Simulation summary

theta-phase CuAl$_2$, (112)[1$\bar{1}$0] symmetric tilt GB, Mn on Al site, one solute atom per 0.83 nm² / DFT (PBEsol) (remark: not checked against measurements) / ΔE$_{seg}$ for the lowest-energy segregation site, bulk CuAl$_2$ substitutional reference (negative = attractive) -0.53 eV